When P trapped at a vacancy of Si in Ni2Si (space group Pnma) (P next to 9 Ni) is calculated with PBEsol on rescaled r²SCAN geometries (remark: not checked against measurements; the lowest interstitial has a host atom off its site, which may take a high barrier to reach; in the undisturbed crystal it would dissolve less, bind to vacancies more strongly and perhaps move faster), the binding energy of interstitial P to the vacancy (positive if they attract, without zero-point energy) is 5.07 eV and the binding energy of interstitial P to the vacancy (positive if they attract, with zero-point energy from r2SCAN) is 5.08 eV.
We ran DFT (r2SCAN) on one P atom captured by the Mo monovacancy in trimolybdenum silicide (space group Pm-3n) (P next to 6 Mo and 3 Si) (remark: not checked against measurements) and found that its binding energy of interstitial P to the vacancy (positive if they attract, without zero-point energy) is 6.27 eV and its binding energy of interstitial P to the vacancy (positive if they attract, with zero-point energy) is 6.30 eV.
We ran r²SCAN+rVV10 on rescaled r²SCAN geometries on one P atom captured by the Si monovacancy in tantalum disilicide (space group P6_222) (P next to 5 Ta and 7 Si) (remark: not checked against measurements) and found that its binding energy of interstitial P to the vacancy (positive if they attract, without zero-point energy) is 6.14 eV and its binding energy of interstitial P to the vacancy (positive if they attract, with zero-point energy from r2SCAN) is 6.16 eV.
When one P atom captured by the W monovacancy in tungsten disilicide (space group I4/mmm) (P next to 7 Si and 1 W) is calculated with PBEsol on rescaled r²SCAN geometries (remark: not checked against measurements), the binding energy of interstitial P to the vacancy (positive if they attract, without zero-point energy) is 4.69 eV and the binding energy of interstitial P to the vacancy (positive if they attract, with zero-point energy from r2SCAN) is 4.71 eV.